Simulation summary

[r2SCAN with spin–orbit coupling] CuPt2S4 (space group P2/m), holes (remark: The undoped crystal's own electrons and holes change the coefficient by 10 μV/K or more up to 10¹⁹ per cm³ at 600 K and up to 10²⁰ at 900 K, and the second set's often at heavier doping and lower temperature too. Those values, of which some even have their sign reversed, hang on the gap, and on giving electrons and holes the same relaxation time. r2SCAN usually makes a gap too narrow. HSE06 gives these bands a gap of 0.98 eV): highest power factor normalised by the relaxation time at 300 K = 27 ×10¹⁰ W/(m K² s), highest power factor normalised by the relaxation time at 600 K = 42 ×10¹⁰ W/(m K² s), highest power factor normalised by the relaxation time at 900 K = 48 ×10¹⁰ W/(m K² s)